[DFT (r2SCAN)] BaSr₃V₂O₉ (P6₃/mmc, hexagonal): net magnetization = 0.00 μ_B/atom
[DFT (PBEsol)] AuInS₂ (C2/m, monoclinic): electronic density of states near the Fermi level (within about 0.2 eV) = 0.298 states/eV per atom, average Fermi velocity = 5.295 10⁵ m/s
[LDA (VWN)] lacunar spinel V₄GaS₈ (F4̄3m, cubic): net magnetization = 0.00 μ_B/atom; vs observed: saturation moment per atom 0.062 μB
[DFT (PBE)] epsilon-Ti₂N (P4₂/mnm, tetragonal), +3% strain along [100], no Poisson relaxation: mean nearest-neighbour distance = 2.088 Å, shortest bond length from Ti to its first coordination sphere = 2.088 Å, maximum distance from Ti to its first-shell neighbors = 2.122 Å